Simulation summary

Within r²SCAN+U shifted to the HSE06 gap, rhombohedral Sr4NiRe2O12 (R-3m) is found to have an absorption threshold for vertical transitions at α = 1 μm⁻¹ of 3.19 eV, a calculated onset–gap separation (E_onset − E_gap) of 0.05 eV, an absorption threshold for vertical transitions at α = 10 μm⁻¹ of 3.37 eV, a coefficient of direct absorption for 589 nm light of 0.00 per μm and an ideal solar cell efficiency for a 0.5 μm thick absorber with direct absorption only of 2.9 %.

RbLiSnO2 (C2/m) was studied in r²SCAN+rVV10 shifted to the HSE06 gap, where its absorption threshold for vertical transitions at α = 1 μm⁻¹ equals 3.34 eV, its calculated onset–gap separation (E_onset − E_gap) equals 0.47 eV, its absorption threshold for vertical transitions at α = 10 μm⁻¹ equals 3.48 eV, its coefficient of direct absorption for 589 nm light equals 0.00 per μm and its ideal solar cell efficiency for a 0.5 μm thick absorber with direct absorption only equals 1.7 %.

Within r²SCAN+rVV10 shifted to the HSE06 gap, tetragonal Rb3SbO4 (I-42m) is found to have an absorption threshold for vertical transitions at α = 1 μm⁻¹ of 4.76 eV, a calculated onset–gap separation (E_onset − E_gap) of 0.62 eV, an absorption threshold for vertical transitions at α = 10 μm⁻¹ of 5.10 eV, a coefficient of direct absorption for 589 nm light of 0.00 per μm and an ideal solar cell efficiency for a 0.5 μm thick absorber with direct absorption only of 0.0 %.

Within r²SCAN+rVV10 shifted to the HSE06 gap, orthorhombic C4H10O2SSn (Pnma) is found to have an absorption threshold for vertical transitions at α = 1 μm⁻¹ of 5.29 eV, a calculated onset–gap separation (E_onset − E_gap) of 0.07 eV, an absorption threshold for vertical transitions at α = 10 μm⁻¹ of 6.03 eV, a coefficient of direct absorption for 589 nm light of 0.00 per μm and an ideal solar cell efficiency for a 0.5 μm thick absorber with direct absorption only of 0.0 %.

monoclinic C10H12CuN8S2 (P2_1/c) was studied in r²SCAN+rVV10 shifted to the HSE06 gap, where its absorption threshold for vertical transitions at α = 1 μm⁻¹ equals 3.24 eV, its calculated onset–gap separation (E_onset − E_gap) equals 0.03 eV, its absorption threshold for vertical transitions at α = 10 μm⁻¹ equals 3.49 eV, its coefficient of direct absorption for 589 nm light equals 0.00 per μm and its ideal solar cell efficiency for a 0.5 μm thick absorber with direct absorption only equals 2.1 %.

tetragonal Li2SrCoO4 (I-42m) was studied in r²SCAN+U shifted to the HSE06 gap, where its absorption threshold for vertical transitions at α = 1 μm⁻¹ equals 3.02 eV, its calculated onset–gap separation (E_onset − E_gap) equals 0.13 eV, its absorption threshold for vertical transitions at α = 10 μm⁻¹ equals 3.32 eV, its coefficient of direct absorption for 589 nm light equals 0.00 per μm and its ideal solar cell efficiency for a 0.5 μm thick absorber with direct absorption only equals 4.2 %.

Within r²SCAN+rVV10 shifted to the HSE06 gap, monoclinic CsLi2TlCl6 (Cm) is found to have an absorption threshold for vertical transitions at α = 1 μm⁻¹ of 3.49 eV, a calculated onset–gap separation (E_onset − E_gap) of 0.20 eV, an absorption threshold for vertical transitions at α = 10 μm⁻¹ of 3.75 eV, a coefficient of direct absorption for 589 nm light of 0.00 per μm and an ideal solar cell efficiency for a 0.5 μm thick absorber with direct absorption only of 1.3 %.

Within r²SCAN+U shifted to the HSE06 gap, tetragonal K2MgCrF6 (I4/mmm) is found to have an absorption threshold for vertical transitions at α = 1 μm⁻¹ of 4.29 eV, a calculated onset–gap separation (E_onset − E_gap) of 0.03 eV, an absorption threshold for vertical transitions at α = 10 μm⁻¹ of 9.42 eV, a coefficient of direct absorption for 589 nm light of 0.00 per μm and an ideal solar cell efficiency for a 0.5 μm thick absorber with direct absorption only of 0.0 %.